DFT results

- CaAu4Sn12 (space group Im-3): r2SCAN theoretical electronic band gap 0.00 eV
- KNiUTe3 (space group Cmcm): HSE06 theoretical electronic band gap 1.15 eV
- LaSc2Ir9 (space group R-3m): HSE06 theoretical electronic band gap 0.00 eV
- TlSmSe2 (space group R-3m): HSE06 (remark: 4f levels left out) theoretical electronic band gap 1.66 eV
- PbScPuO6 (space group P-31c): HSE06 theoretical electronic band gap 2.39 eV
- Cs2Er2HfTe6 (space group C2/m): HSE06 (remark: 4f levels left out) theoretical electronic band gap 1.43 eV
- BaNbAsO6 (space group P312): HSE06 theoretical electronic band gap 3.71 eV
- Y2MgGeC (space group P4/mmm): r2SCAN theoretical electronic band gap 0.00 eV
- TlMgVO4 (space group F-43m): r2SCAN theoretical electronic band gap 3.94 eV
- La7Ta3W4O30 (space group P-1): r2SCAN theoretical electronic band gap 3.85 eV
- ludwigite-type Ni2GaO2(BO3): HSE06 theoretical electronic band gap 4.69 eV
- Cs2NaPbF6 (space group Fm-3m): HSE06 theoretical electronic band gap 1.27 eV
- CsPdPaTe3 (space group P2_1/m): HSE06 theoretical electronic band gap 0.00 eV
- C12H14CdCl4N2 (space group P21/c): HSE06 theoretical electronic band gap 4.33 eV
- TlPb2PuCl8 (space group Pmmm): r²SCAN+rVV10 theoretical electronic band gap 0.90 eV
- CrMo2Te6 (space group C2/m): HSE06 theoretical electronic band gap 0.00 eV
- La3CuAl3 (space group C2/m): r2SCAN theoretical electronic band gap 0.00 eV
- Cs3Pm2YS6 (space group C2/m): HSE06 (remark: 4f levels left out) theoretical electronic band gap 3.01 eV
- Tl2MgO4 (space group Imma): HSE06 theoretical electronic band gap 0.94 eV
- Si(NH3)2F4·2NH3 (space group Cmce): r²SCAN+rVV10 theoretical electronic band gap 5.64 eV
- ScPd8 (space group I4/mmm): r2SCAN theoretical electronic band gap 0.00 eV
- Rb2HfIBr5 (space group I4mm): r²SCAN+rVV10 theoretical electronic band gap 3.01 eV
- ScHf2Pt3 (space group Pmmn): r2SCAN theoretical electronic band gap 0.00 eV
- Rb2LiGa3F12 (space group R-3m): r2SCAN theoretical electronic band gap 6.43 eV
- K4HfO4 (space group P-1): HSE06 theoretical electronic band gap 4.36 eV
- TbTmH2Br4 (space group P-6m2): HSE06 (remark: 4f levels left out) theoretical electronic band gap 4.59 eV
- K3CeP2 (space group Ibam): HSE06 theoretical electronic band gap 1.74 eV
- Sr6Bi3O (space group Cmc2_1): HSE06 theoretical electronic band gap 0.00 eV
- K2TeS4 (space group C2/m): HSE06 theoretical electronic band gap 2.41 eV
- BaSr7Ti8O24 (space group Pm-3m): HSE06 theoretical electronic band gap 3.32 eV
- BaTiO3 (space group Amm2): GW (G0W0 from r²SCAN) theoretical electronic band gap 4.02 eV [experiment: BaTiO3 (tetragonal, P4mm): band gap 3.2 eV (approximate)]
- Y2NiN2 (space group I4/mmm): r2SCAN theoretical electronic band gap 0.00 eV